{"formula": "LaPdGaZn", "sg": "R3m", "xc": "PBEsol", "electronic DOS in a window of about ±0.2 eV centered on the Fermi energy [states/eV per atom]": 0.819, "⟨vF⟩ [10⁵ m/s]": 4.053, "modulus of rigidity (Hill average) [GPa]": 27.45, "aggregate Young's modulus Y (VRH) [GPa]": 74.29, "elastic stiffness coefficient c11 [GPa]": 153.2, "elastic stiffness coefficient c12 [GPa]": 81.06}
{"formula": "B2PN", "sg": "I-42d", "xc": "DD-r²SCANH", "calculated energy band gap [eV]": 3.49}